Calculated properties

Crystal, Symmetry, Functional, Result
Cs2Li2ThSe4, C2/m, r2SCAN+rVV10, minimum lithium–selenium bond distance d_min 2.56 Å; minimum thorium–selenium bond distance d_min 2.90 Å; minimum cesium–selenium bond distance d_min 3.64 Å
KPBr4, "P21/c, no. 14", r2SCAN+rVV10, minimum phosphorus–bromine bond distance d_min 2.26 Å; minimum potassium–bromine bond distance d_min 3.21 Å
CsMnZrS3 (cesium manganese zirconium sulfide), "Cmcm, no. 63", r2SCAN+rVV10, minimum manganese–sulfur bond distance d_min 2.32 Å; minimum zirconium–sulfur bond distance d_min 2.62 Å; minimum cesium–sulfur bond distance d_min 3.45 Å
Ag3S2Br2, "C2/m, no. 12", DFT (r2SCAN), closest S–S contact distance 2.03 Å; minimum silver–sulfur bond distance d_min 2.51 Å; minimum silver–bromine bond distance d_min 2.83 Å
SrScPd2Al intermetallic, "I-4m2, no. 119", DFT (r2SCAN), minimum palladium–aluminum bond distance d_min 2.65 Å; minimum scandium–palladium bond distance d_min 2.65 Å; minimum strontium–palladium bond distance d_min 3.34 Å
ordered Rb0.5K0.5TlI4, "I-4, no. 82", r2SCAN+rVV10, minimum thallium–iodine bond distance d_min 2.81 Å; minimum potassium–iodine bond distance d_min 3.56 Å; minimum rubidium–iodine bond distance d_min 3.62 Å
Pd5Pt4Au, P4/mmm, DFT (r2SCAN), minimum palladium–platinum bond distance d_min 2.77 Å; closest Au–Au contact distance 2.78 Å
Ta6Nb3Pt, P21/m, DFT (r2SCAN), minimum tantalum–platinum bond distance d_min 2.71 Å; minimum tantalum–niobium bond distance d_min 2.78 Å; closest Ta–Ta contact distance 2.78 Å
C13H15ClO, P-1, r2SCAN+rVV10, minimum carbon–hydrogen bond distance d_min 1.08 Å; minimum carbon–oxygen bond distance d_min 1.23 Å; closest C–C contact distance 1.34 Å; minimum carbon–chlorine bond distance d_min 1.73 Å
K4NdEr3Se8 (potassium neodymium erbium selenide), "R-3m, no. 166", r2SCAN+rVV10, minimum erbium–selenium bond distance d_min 2.85 Å; minimum neodymium–selenium bond distance d_min 2.94 Å; minimum potassium–selenium bond distance d_min 3.21 Å
Mg3Pt12Al intermetallic, "P4/mmm, no. 123", DFT (r2SCAN), minimum platinum–aluminum bond distance d_min 2.73 Å; closest Pt–Pt contact distance 2.73 Å; minimum magnesium–platinum bond distance d_min 2.77 Å
MgTe, R-3m, r2SCAN+rVV10, minimum magnesium–tellurium bond distance d_min 2.79 Å
ordered NiTe0.5S0.5, "I-42d, no. 122", DFT (r2SCAN), minimum nickel–sulfur bond distance d_min 2.12 Å; minimum nickel–tellurium bond distance d_min 2.54 Å
C13H10N2O, "P21, no. 4", r2SCAN+rVV10, minimum hydrogen–nitrogen bond distance d_min 1.02 Å; minimum hydrogen–oxygen bond distance d_min 1.02 Å; minimum carbon–hydrogen bond distance d_min 1.08 Å; minimum carbon–nitrogen bond distance d_min 1.33 Å; minimum carbon–oxygen bond distance d_min 1.35 Å; closest C–C contact distance 1.38 Å
WRu5 intermetallic, "P-62m, no. 189", DFT (r2SCAN), closest Ru–Ru contact distance 2.66 Å; minimum tungsten–ruthenium bond distance d_min 2.68 Å
AgRuF7 (silver ruthenium fluoride), "P21/c, no. 14", DFT (r2SCAN), minimum ruthenium–fluorine bond distance d_min 1.83 Å; minimum silver–fluorine bond distance d_min 2.03 Å